Simulation summary

Calculations on a Zn atom (bonded to 5 O; 3.95 Å from the defect) at an O vacancy holding one H (charge -1; as H on metal; the missing O was bonded to 2 Ga and 1 Zn; nearest metals Ga at 1.6 Å, Zn at 2.0 Å, Ga at 2.9 Å, Zn at 3.0 Å and Zn at 3.3 Å) in a-GaZnO (Ga:Zn = 1:5) with r²SCAN (remark: such values missed their lab check; a learned potential made the glass; metals trap two of the electrons, and in HSE06 such forms are almost never as stable as charge +1) yield a ⁶⁷Zn quadrupolar coupling constant C_Q of 10.3 MHz and a ηQ of 0.46.